Calculated properties

Formula  Space group  Case  Theory  Remark  Electron work function [eV]  expt.
NbW (001) surface  P4/nmm  12.9 Å thick  HSE06 hybrid DFT  -  3.9  -
Cd2SnS2Se (11-20) surface  P3m1  5.9 Å thick  r2SCAN meta-GGA  -  4.5  -
Ag2PdSn  P-6m2  (11-20) surface, 4.5 Å film  DFT (PBEsol)  -  4.5  -
Sn (110) surface  Pa-3  8.5 Å thick  BEEF-vdW  doubtful: the cells may differ in a second way, such as a distortion that only some of them made, so their differences needn't come from the stated change  4.3  Sn (I41/amd): work function = 4.3 eV (clean surface)